Q: What does r²SCAN give for CNb2Si [P6_3/mmc, no. 194]?
A: The imaginary part of the interband dielectric function at 0.5 eV is 27, the imaginary part of the interband dielectric function at 0.75 eV is 34, the imaginary part of the interband dielectric function at 1 eV is 19, the imaginary part of the interband dielectric function at 1.25 eV is 23, the imaginary part of the interband dielectric function at 1.5 eV is 27 and the imaginary part of the interband dielectric function at 2 eV is 33.